Calculated properties

We ran PBEsol on ordered Hf₀.₅Zr₀.₅O₂ (space group No. 7) (ε_biax = +1% in the (010) plane, all other strains zero) and found that its wavenumber of the lowest-lying optical phonon at the Brillouin zone centre (negative if imaginary) is 108.3 cm⁻¹, its average high-frequency dielectric constant is 5.108 and its n∞ (orientational average) is 2.260. When dhcp Pd (space group P63/mmc) (+3% biaxial strain in the (0001) plane, other dimensions held) is calculated with MEAM (force field), the wavenumber of the lowest-lying optical phonon at the Brillouin zone centre (negative if imaginary) is 58.35 cm⁻¹. We ran PBEsol+D3 on CdZnTe2 (space group P3m1) (+0.75% biaxial strain in the (0001) plane) and found that its wavenumber of the lowest-lying optical phonon at the Brillouin zone centre (negative if imaginary) is 28.05 cm⁻¹. We ran SevenNet-0 (machine-learned potential) on NaLaRu₂O₆ (space group No. 121) and found that its wavenumber of the lowest-lying optical phonon at the Brillouin zone centre (negative if imaginary) is -125.3 cm⁻¹.